Li4CdP2 (space group P-4m2) was studied in r²SCAN+rVV10, where its theoretical density equals 3.11 g/cc and its atomization energy per atom equals 2.66 eV atom⁻¹.

Within r2SCAN meta-GGA, gamma-CuBe is found to have a theoretical density of 6.31 g/cc, a decomposition energy ΔEd (compound minus competing phases) of -2 meV atom⁻¹, an atomization energy per atom of 3.96 eV atom⁻¹ and an electronic DOS g(EF) of 0.23 per eV per atom.

Within r²SCAN+rVV10, SrZn5 intermetallic (space group No. 191) is found to have a theoretical density of 6.42 g/cc, a decomposition energy ΔEd (compound minus competing phases) of 24 meV atom⁻¹, an atomization energy per atom of 1.96 eV atom⁻¹ and an electronic DOS g(EF) of 0.32 per eV per atom.

SrGa2Br5Cl (space group P212121) was studied in r²SCAN+rVV10, where its theoretical density equals 4.16 g/cc, its decomposition energy ΔEd (compound minus competing phases) equals 5 meV atom⁻¹ and its atomization energy per atom equals 3.32 eV atom⁻¹.

As measured, LaFeO3 (orthorhombic perovskite, Pbnm setting, Pnma) has a density of 6.656 g/cm³ (X-ray density). rhombohedral LaFeO3 (space group No. 167) was studied in r²SCAN+U, where its theoretical density equals 6.63 g/cc and its decomposition energy ΔEd (compound minus competing phases) equals 6 meV atom⁻¹.

Sn3O2F2 (space group No. 114) was studied in r2SCAN meta-GGA, where its theoretical density equals 4.60 g/cc, its decomposition energy ΔEd (compound minus competing phases) equals 44 meV atom⁻¹ and its atomization energy per atom equals 4.25 eV atom⁻¹.

Within r²SCAN+rVV10, Li2BaSrBi2 intermetallic (space group No. 164) is found to have a theoretical density of 5.88 g/cc, a decomposition energy ΔEd (compound minus competing phases) of 3 meV atom⁻¹ and an atomization energy per atom of 3.10 eV atom⁻¹.

Within r2SCAN meta-GGA, Hf2Ag intermetallic (space group No. 139) is found to have a theoretical density of 12.58 g/cc, a decomposition energy ΔEd (compound minus competing phases) of -32 meV atom⁻¹, an atomization energy per atom of 5.30 eV atom⁻¹ and an electronic DOS g(EF) of 0.37 per eV per atom.

Within r2SCAN meta-GGA, Li4Ge2I7Br (space group Pm) (no spin) is found to have a theoretical density of 4.32 g/cc and an atomization energy per atom of 2.66 eV atom⁻¹.

Sr4Re7O28Br (space group P2) (no spin) was studied in r2SCAN meta-GGA, where its theoretical density equals 4.12 g/cc and its atomization energy per atom equals 5.71 eV atom⁻¹.

Within r²SCAN+rVV10, potassium magnesium bromide (KMgBr3) (space group No. 194) is found to have a theoretical density of 3.39 g/cc, a decomposition energy ΔEd (compound minus competing phases) of 40 meV atom⁻¹ and an atomization energy per atom of 3.24 eV atom⁻¹.

Experimentally, ZnSnSb2 (I-42d) has a density of 5.752 g/cm³ (chalcopyrite, X-ray). ZnSnSb2 (space group I-42d) was studied in r2SCAN meta-GGA, where its theoretical density equals 5.63 g/cc, its decomposition energy ΔEd (compound minus competing phases) equals -38 meV atom⁻¹ and its atomization energy per atom equals 2.57 eV atom⁻¹.